First-principles data

Calculations on C1 Nb1 S1 Y1 in R3m (at 6 GPa) with r²SCAN+rVV10 yield a density of states N(E) averaged over approximately EF ± 0.2 eV of 0.244 states/eV per atom and a Fermi velocity averaged over the Fermi surface of 3.438 10⁵ m/s.
Calculations on Ni1 Pt1 Si4 Ti2 in Pm (+1% biaxial strain in the (001) plane) with DFT (LDA) yield a density of states N(E) averaged over approximately EF ± 0.2 eV of 0.315 states/eV per atom, a strain energy of 1.855 meV atom⁻¹ and a ⟨σ∥⟩ (tension positive) of 2.196 GPa.
Calculations on ZrV2N3 in Immm (on the lattice of ZrTi2N3) with DFT-PBEsol yield a density of states N(E) averaged over approximately EF ± 0.2 eV of 0.715 states/eV per atom.
With DFT-PBE, we obtain for Pb2NCl in R-3m a density of states N(E) averaged over approximately EF ± 0.2 eV of 0.117 states/eV per atom.